Computed values

monoclinic GeHfN8Pb2Si2 (Cm) / MACE-MPA-0 (machine-learned potential) / lowest optical phonon at the zone centre (negative if imaginary): -146.8 cm⁻¹
Tl2Ge2Cl3Br3 (P-4m2) / DFT (LDA) / lowest optical phonon at the zone centre (negative if imaginary): -86.76 cm⁻¹
Pb2SeTe (P3m1) / DFT-PBE / lowest optical phonon at the zone centre (negative if imaginary): 29.55 cm⁻¹
hexagonal C2SiZr (P6_3mc) / DFT (LDA) / lowest optical phonon at the zone centre (negative if imaginary): 41.41 cm⁻¹